DFT results

Crystal	Space group	System	Theory	Seebeck coefficient at 900 K (doping 1e+18 per cm³) [μV/K]	Seebeck coefficient at 900 K (doping 1e+19 per cm³) [μV/K]	Seebeck coefficient at 900 K (doping 1e+20 per cm³) [μV/K]	Seebeck coefficient at 900 K (doping 1e+21 per cm³) [μV/K]
SnY₂F₈	C2/m	hole carriers	HSE06 + SOC	753	555	356	159